Q: What does r²SCAN give for tetragonal Pd8Te in I4/mmm?
A: The magnetic moment per atom is 0.0 Bohr magnetons per atom.

Task: estimate the r²SCAN result for orthorhombic Ag5Te4 in Pmm2.
Answer: magnetic moment per atom 0.0 Bohr magnetons per atom

Q: What does r²SCAN give for orthorhombic PbMg2N in Cmcm?
A: The volume per atom is 19 Å^3/atom.

Task: estimate the r²SCAN result for tetragonal BaCsSb in P4/nmm.
Answer: calculated bandgap energy 1.4 eV